With r2SCAN, we obtain for Cu on Si's site at the Si core of the basal 90° Shockley partial in SiC [P63mc] (4H polytype, Burgers vector 1/3⟨1-100⟩, line along ⟨11-20⟩, glide plane (0001), core structure: glide set, with the single-period reconstruction, one defect per 12.3 Å of line) (remark: this method missed its lab check in Si) a defect–dislocation binding energy for q = -1, positive for attraction of 2.79 eV, a defect–dislocation binding energy for q = +1, positive for attraction of 3.77 eV and a defect–dislocation binding energy for q = 0, positive for attraction of 2.92 eV.